compound  space group  case  functional  SCPH lowest static phonon frequency of the superlattice at 1000 K with an interatomic potential corrected to the r2SCAN level [cm-1]  lowest static phonon frequency among unit-cell-doubling modes at 1000 K from SCPH using an r²SCAN-corrected interatomic potential [cm-1]  static SCPH frequency of the lowest zone-center optical mode at 1000 K using an r2SCAN-corrected MLIP [cm-1]  degree of anharmonicity at 1000 K with zero-point vibrations included (SCPH, ML potential corrected to r2SCAN)  volume at 1000 K from SCPH with an r2SCAN-corrected machine-learned potential [Å³/atom]  SCPH phonon free energy at 1000 K using a machine-learned potential corrected to r2SCAN [meV per atom]
Pt-Al compound Pt8Al  #139  temperature: 1000  self-consistent phonons (a learned potential corrected by r2SCAN, on DFT's structure as the potential relaxed it when warm)  31  42  75  0.38  15.49  -450.6